Calculated properties

* monoclinic MoSbO5 (No. 14): r2SCAN+U electrons per atom (filled shells, O 2p) 4.9, band centre from the valence band top (filled shells, O 2p) -3.38 eV